{"compound": "monoclinic Ag₃AuIn₂O₂₄S₆", "space_group": "C2/m", "method": "r2SCANh", "net spin moment [Bohr magnetons per atom]": 0.00}
{"compound": "Bi2MgO6", "space_group": "Pbcn", "method": "r2SCAN", "shear modulus G [GPa]": 66, "E [GPa]": 170}